Computed values

According to M11, Cd4SSeTe2 [I-4] has a calculated E_gap of 5.77 eV.

According to GW (G0W0 from PBEsol), AgAl [P-6m2] ((1,1) superlattice) has a calculated E_gap of 0.00 eV.

According to HSE06, GaInY2C2O2 [P3m1] ((2,2) superlattice) has a calculated E_gap of 2.15 eV.

At the TASK level, Al2S2Te [I41md] shows a calculated E_gap of 3.82 eV.

At the r2SCAN level, Al2CuLiSe4 [I-4] shows a calculated E_gap of 2.26 eV.

According to LDA, a 2D sheet of CoSe (bilayer, 180° twist, Se on top of Se) has a calculated E_gap of 0.00 eV.

At the HISS level, Cs2NiRhS4 [P2/m] (3 + 3 superlattice) shows a calculated E_gap of 0.00 eV.

According to HISS+SOC, ScSeF [P4/nmm] has a calculated E_gap of 1.55 eV.